Calculated properties

Compound; Space group; Case; Theory; Result
InSn3Te4; P4/mmm, no. 123; (110) slab; r2SCAN+rVV10; surface energy 0.3 J/m2
defect chalcopyrite mercury gallium selenide; -; -; r2SCAN, averaged at 300 K, over all directions; mean hole mass 0.68 mₑ
La4Rh7Bi6; Im-3m, no. 229; -; DFT-r2SCAN; "density 10.94 g/cm³; energy above competing phases 16 meV/atom; cohesive energy 4.64 eV/atom; states at Fermi level 0.61 per eV per atom"
Mg4Zn12SeS15; R3m, no. 160; (10-11) slab; DFT-r2SCAN; surface energy 0.6 J/m2